When dissociative electron attachment to gas-phase HfCl3(OAc) yielding HfCl2(OAc)⁻ + Cl is calculated with B2GP-PLYP-D3(BJ)//ωB97X-D3(BJ) (remark: not checked against measurements), the thermochemical onset at 0 K is 4.14 eV.
We ran ωB97M-V//ωB97X-D3(BJ) on the process e⁻ + HfCl3(NH3) → HfCl3⁻ + NH3 (DEA, gas phase) (remark: not checked against measurements) and found that its thermochemical onset at 0 K is -0.31 eV.
When the gas-phase dissociative ionization e⁻ + Hguan → CH3CHNHC(N(CH3)2)NCH(CH3)2 + CH3⁺ + 2 e⁻ (parent molecule: N,N'-diisopropyl-N'',N''-dimethylguanidine) is calculated with ωB97M-V//ωB97X-D3(BJ), the thermochemical onset at 0 K is 13.24 eV.
We ran r2SCAN-D4//ωB97X-D3(BJ) on the gas-phase dissociative ionization e⁻ + CFCl → CF + Cl⁺ + 2 e⁻ and found that its thermochemical onset at 0 K is 16.52 eV.
When the reaction BHI2(g) + e⁻ → BHI⁺(g) + I(g) + 2e⁻ is calculated with ωB97M-V//ωB97X-D3(BJ) (remark: not checked against measurements), the thermochemical onset at 0 K is 10.73 eV.
We ran ωB97M-V//ωB97X-D3(BJ) on the gas-phase dissociative ionization e⁻ + SiHMe2 → SiHMe⁺ + CH3 + 2 e⁻ (remark: not checked against measurements) and found that its thermochemical onset at 0 K is 10.94 eV.
We ran PBE0-D3(BJ)//ωB97X-D3(BJ) on the gas-phase ion-pair formation e⁻ + GeH2I → GeH2⁺ (as loosely held pieces) + I⁻ + e⁻ (remark: not checked against measurements) and found that its thermochemical onset at 0 K is 7.84 eV.
We ran r2SCAN-D4//ωB97X-D3(BJ) on electron-impact polar dissociation of ReH gas to H⁻ + Re⁺ (remark: not checked against measurements) and found that its thermochemical onset at 0 K is 9.00 eV.
We ran r2SCAN-D4//ωB97X-D3(BJ) on the dissociation of an isolated CF3Br molecule into CF3 and Br⁻ upon capture of a free electron (remark: not checked against measurements) and found that its thermochemical onset at 0 K is -0.42 eV.
We ran PBE0-D3(BJ)//ωB97X-D3(BJ) on the electron-induced dipolar dissociation of gaseous SiF(OSiH3) into F⁻ and Si(OSiH3)⁺ (remark: not checked against measurements) and found that its thermochemical onset at 0 K is 9.49 eV.
We ran B2GP-PLYP-D3(BJ)//ωB97X-D3(BJ) on the process e⁻ + Rh(CO)(NH3) → Rh(CO)⁻ + NH3 (DEA, gas phase) (remark: not checked against measurements) and found that its thermochemical onset at 0 K is -0.15 eV.
We ran ωB97M-V//ωB97X-D3(BJ) on dissociative electron attachment to gas-phase ZrF4(PH3) yielding ZrF3(PH3)⁻ + F (remark: not checked against measurements; a ground state's spin is unsure) and found that its thermochemical onset at 0 K is 6.13 eV.
We ran r2SCAN-D4//ωB97X-D3(BJ) on the process C2F3I(g) + e⁻ → CFICF(g) + F⁺(g) + 2e⁻ (parent molecule: trifluoroiodoethylene) and found that its thermochemical onset at 0 K is 22.76 eV.
We ran B2GP-PLYP-D3(BJ)//ωB97X-D3(BJ) on dissociative electron attachment to gas-phase CF3CHFCHF2 yielding CHF2CHCF3⁻ + F (parent molecule: 1,1,1,2,3,3-hexafluoropropane) (remark: not checked against measurements) and found that its thermochemical onset at 0 K is 2.22 eV.
When the gas-phase dissociative electron attachment e⁻ + CH2CHO → CH2=C=O⁻ + H (parent molecule: vinoxy radical) is calculated with ωB97M-V//ωB97X-D3(BJ) (remark: not checked against measurements), the thermochemical onset at 0 K is 1.83 eV.
When the gas-phase ion-pair formation e⁻ + BF2(NH3) → BF(NH3)⁺ + F⁻ + e⁻ is calculated with r2SCAN-D4//ωB97X-D3(BJ) (remark: not checked against measurements), the thermochemical onset at 0 K is 9.42 eV.